{"compound": "orthorhombic Al5P4As", "space_group": "Imm2", "system": "at 8 gigapascals", "method": "DD-r²SCANH", "computed minimum direct energy gap [eV]": 2.179}
{"compound": "anti-K2NiF4-type Ca4Bi2O", "method": "r²SCAN", "computed minimum direct energy gap [eV]": 1.488}
{"compound": "orthorhombic ScAl3N4", "space_group": "Amm2", "system": "at 2 gigapascals", "method": "DD-PBE0", "computed minimum direct energy gap [eV]": 4.629}
{"compound": "monoclinic GeHf3O8", "space_group": "P2/m", "method": "GGA-PBEsol", "computed minimum direct energy gap [eV]": 2.531}
{"compound": "trigonal B3PAsSb", "space_group": "P3m1", "system": "at 8 gigapascals", "method": "sX-LDA", "computed minimum direct energy gap [eV]": 2.365}
{"compound": "chalcopyrite CuAlSe2", "system": "uniaxially strained by +1.5% along [110]", "method": "LAK", "computed minimum direct energy gap [eV]": 1.840, "measured": "unstrained CuAlSe2 (chalcopyrite, I-42d): band gap = 2.7 eV (298 K)"}
{"compound": "orthorhombic AlNbO4", "space_group": "Cmmm", "system": "-1% (100) biaxial strain", "method": "DD-r²SCANH", "computed minimum direct energy gap [eV]": 3.590}
{"compound": "KNaAu2S2", "space_group": "Amm2", "method": "QSGW", "computed minimum direct energy gap [eV]": 4.044}
{"compound": "cubic SnS2", "space_group": "Fd-3m", "method": "GLLB-SC", "computed minimum direct energy gap [eV]": 2.611, "measured": "SnS2 (CdI2 type, P-3m1): smallest direct gap = 2.88 eV (single crystal, forbidden direct transitions, optical absorption)"}
{"compound": "tetragonal Ge3Si", "space_group": "P-4m2", "method": "GGA-PBEsol", "computed minimum direct energy gap [eV]": 0.567}
{"compound": "rhombohedral CdB2SiO6", "space_group": "R-3", "method": "B1WC", "computed minimum direct energy gap [eV]": 6.107}
{"compound": "monoclinic Cd3Zn2STe4", "space_group": "Cm", "system": "-1.2% (010) biaxial strain", "method": "HISS", "computed minimum direct energy gap [eV]": 2.121, "total energy per atom referenced to zero strain [meV atom⁻¹]": 2.423, "average in-plane stress (σxx + σyy)/2 (tensile > 0) [GPa]": -1.083}
{"compound": "trigonal Cd3HgZn2Se6", "space_group": "P3m1", "system": "in the Cd3HgZn2S6 lattice", "method": "r²SCAN", "computed minimum direct energy gap [eV]": 0.984}
{"compound": "rhombohedral MgCdS2", "space_group": "R3m", "system": "+0.75% (0001) biaxial strain", "method": "DD-PBE0", "computed minimum direct energy gap [eV]": 3.244}
{"compound": "rhombohedral CdZn6O7", "space_group": "R3m", "method": "r²SCAN+D4", "computed minimum direct energy gap [eV]": 0.559}
{"compound": "triclinic As4SeS", "space_group": "P-1", "method": "PBE0+SOC", "computed minimum direct energy gap [eV]": 1.190}
{"compound": "tetragonal BVO4", "space_group": "I41/amd", "method": "PBEsol+U", "computed minimum direct energy gap [eV]": 1.417}
{"compound": "trigonal Si7Ge9", "space_group": "P3m1", "method": "GGA-PBEsol", "remark": "doubtful: the gap is so narrow that the bands may be crossed or inverted", "computed minimum direct energy gap [eV]": 0.202}
{"compound": "monoclinic Y2C3N6", "space_group": "C2/m", "system": "-2.4% (001) biaxial strain", "method": "HSE", "computed minimum direct energy gap [eV]": 3.738, "total energy per atom referenced to zero strain [meV atom⁻¹]": 8.154, "average in-plane stress (σxx + σyy)/2 (tensile > 0) [GPa]": -4.440}
{"compound": "cubic Tl2CdZnF6", "space_group": "Fm-3m", "system": "in the Cs2CdZnF6 lattice", "method": "GW (G0W0@PBE)", "computed minimum direct energy gap [eV]": 6.341}
{"compound": "hexagonal BaPdO3", "space_group": "P63mc", "method": "TASK", "computed minimum direct energy gap [eV]": 2.232}
{"compound": "orthorhombic InGa2AlSb4", "space_group": "Amm2", "system": "-2% (100) biaxial strain", "method": "DFT-LDA", "remark": "doubtful: the gap is so narrow that the bands may be crossed or inverted", "computed minimum direct energy gap [eV]": 0.162}
{"compound": "cubic SnGe", "space_group": "F-43m", "system": "ε_biax = -2.25% in the (110) plane, all other strains zero", "method": "HSE", "remark": "doubtful", "computed minimum direct energy gap [eV]": 0.288}
{"compound": "monoclinic ScAgSSe", "space_group": "Cm", "method": "DFT-LDA", "computed minimum direct energy gap [eV]": 1.368}